Calculated properties

We ran r²SCAN on PbLaLiSeTe2 [Cmcm] and found that its electron effective mass is 0.53 m0.
We ran PBE0 on beta-selenious anhydride [Pmc2₁, no. 26] ((001) biaxial strain, ε = -0.8%) and found that its calculated minimum vertical band gap is 6.254 eV.